Simulation summary

* V2ErYO8 in I-4: MACE-MPA-0+D3(BJ) (machine-learned potential) (remark: without LO-TO splitting) highest-frequency Γ mode without LO–TO splitting 809 cm^-1
* Ba2MgBr6 in P-3m1: PET-MAD-S 1.6 (machine-learned potential) (remark: without LO-TO splitting) highest-frequency Γ mode without LO–TO splitting 304 cm^-1
* CdPbI4 in P4/mmm: PET-MAD-S 1.6 (machine-learned potential) (remark: without LO-TO splitting) highest-frequency Γ mode without LO–TO splitting 107 cm^-1
* Pb3Si3N8 in P-6: MACE-MPA-0 (machine-learned potential) (remark: without LO-TO splitting) highest-frequency Γ mode without LO–TO splitting 791 cm^-1